{"formula": "Li2O2V", "sg": "P-3m1", "xc": "r²SCAN+rVV10", "calculated electronic band gap [eV]": 2.37}
{"formula": "CaCuGaP2", "sg": "P3m1", "xc": "HSE06", "calculated electronic band gap [eV]": 0.08}
{"formula": "AgF6K2Rh", "sg": "Cc", "xc": "HSE06", "calculated electronic band gap [eV]": 4.45}
{"formula": "O3TaTl", "sg": "Pm-3m", "xc": "r2SCAN", "calculated electronic band gap [eV]": 0.93}